Simulation summary

[rev-vdW-DF2] adsorbate-free Cu(111) surface, ordered monolayer of the carboxylic acid C7HF5O2 (R-COOH → RCOO* + ½ H2, R = pentafluorophenyl), coverage 2.6 molecules nm⁻², 1 per surface cell (remark: not checked against measurements): reaction energy per molecule relative to the uncoated surface and gas-phase molecules (negative = favorable) = -0.82 eV, reaction energy per unit area relative to the uncoated surface and gas-phase molecules (negative = favorable) = -2.1 eV/nm², Φ_bare = 5.08 eV
[rev-vdW-DF2] bare Co(0001), ordered monolayer of the sulfonic acid C8H18O3S (R-SO3H → RSO3* + ½ H2, R = octyl), 3.81 molecules per nm², 1 per cell (remark: not checked against measurements): reaction energy per molecule relative to the uncoated surface and gas-phase molecules (negative = favorable) = -1.81 eV, reaction energy per unit area relative to the uncoated surface and gas-phase molecules (negative = favorable) = -6.9 eV/nm², Φ_bare = 5.22 eV
[r2SCAN+rVV10 on rev-vdW-DF2 geometries] bare monoclinic WO3(001), ordered monolayer of the sulfonic acid C12H26O3S (R-SO3H → RSO3* + H*, R = dodecyl, H* on a surface anion), 1.84 molecules per nm², 1 per cell (remark: not checked against measurements; protons moved, so the layer isn't quite the equation's product): reaction energy per molecule relative to the uncoated surface and gas-phase molecules (negative = favorable) = -2.24 eV
[r2SCAN+rVV10 on rev-vdW-DF2 geometries] bare m-ZrO2(-111) surface, ordered monolayer of the thiol C8H18S (R-SH → RS* + H*, R = octyl, H* on a surface anion), coverage 2.25 molecules nm⁻², 1 per surface cell (remark: not checked against measurements): reaction energy per molecule relative to the uncoated surface and gas-phase molecules (negative = favorable) = -2.29 eV
[r2SCAN+rVV10 on rev-vdW-DF2 geometries] (101) surface of α-cristobalite SiO2 with a single-silanol density of 4.9 nm⁻², ordered monolayer of the silanetriol C11H27NO3Si (O-H* + R-Si(OH)3 → O-Si(OH)2R* + H2O, R = 11-aminoundecyl), coverage 2.45 molecules nm⁻², 1 per surface cell (remark: not checked against measurements; the silanes aren't cross-linked): reaction energy per molecule relative to the uncoated surface and gas-phase molecules (negative = favorable) = -1.65 eV
[r2SCAN+rVV10 on rev-vdW-DF2 geometries] bare anatase TiO2(101), ordered monolayer of the carboxylic acid C9H18O2 (R-COOH → RCOO* + H*, R = octyl, H* on a surface anion), 5.17 molecules per nm², 2 per cell (remark: not checked against measurements): reaction energy per molecule relative to the uncoated surface and gas-phase molecules (negative = favorable) = -1.91 eV
[optB88-vdW on rev-vdW-DF2 geometries] H-passivated Si(111) surface with one H per top-layer Si, ordered monolayer of the alkene C8H8 (Si-H* + R-CH=CH2 → Si-CH2CH2R*, R = phenyl), coverage 3.91 molecules nm⁻², 2 per surface cell (remark: not checked against measurements): reaction energy per molecule relative to the uncoated surface and gas-phase molecules (negative = favorable) = -1.81 eV
[optB88-vdW on rev-vdW-DF2 geometries] adsorbate-free Ir(111) surface, ordered monolayer of the phosphonic acid C8H19O3P (R-PO(OH)2 → RPO3H* + ½ H2, R = octyl), coverage 4.49 molecules nm⁻², 2 per surface cell (remark: not checked against measurements; a thicker slab probably binds a little more strongly): reaction energy per molecule relative to the uncoated surface and gas-phase molecules (negative = favorable) = -2.19 eV
[optB88-vdW on rev-vdW-DF2 geometries] bare m-HfO2(001) surface, ordered monolayer of the amine C10H6F17N (R-NH2 → RNH2*, R = 1H,1H,2H,2H-perfluorodecyl), coverage 3.79 molecules nm⁻², 1 per surface cell (remark: not checked against measurements): reaction energy per molecule relative to the uncoated surface and gas-phase molecules (negative = favorable) = -2.73 eV
[optB88-vdW on rev-vdW-DF2 geometries] adsorbate-free Au(111) surface, ordered monolayer of the thiol C11H24S (R-SH → RS* + ½ H2, R = undecyl), coverage 5.49 molecules nm⁻², 2 per surface cell (remark: not checked against measurements; without the metal adatoms that real thiolates bind; without the herringbone reconstruction): reaction energy per molecule relative to the uncoated surface and gas-phase molecules (negative = favorable) = -1.61 eV
[r2SCAN+rVV10 on rev-vdW-DF2 geometries] bare Cu2O(111), ordered monolayer of the carboxylic acid C5H10O2 (R-COOH → RCOO* + H*, R = butyl, H* on a surface anion), 4.84 molecules per nm², 3 per cell (remark: not checked against measurements; a non-stoichiometric surface may be more stable; not every molecule is bonded to the surface; protons moved, so the layer isn't quite the equation's product; includes a rearrangement of the surface): reaction energy per molecule relative to the uncoated surface and gas-phase molecules (negative = favorable) = -1.67 eV
[rev-vdW-DF2] hydroxylated α-Al2O3(0001), with 15.3 bridging OH per nm², ordered monolayer of the aminosilane C8H21NSi (O-H* + R-SiMe2(NMe2) → O-SiMe2R* + HNMe2, R = butyl), 3.41 molecules per nm², 2 per cell (remark: not checked against measurements): reaction energy per molecule relative to the uncoated surface and gas-phase molecules (negative = favorable) = 0.25 eV, reaction energy per unit area relative to the uncoated surface and gas-phase molecules (negative = favorable) = 0.9 eV/nm²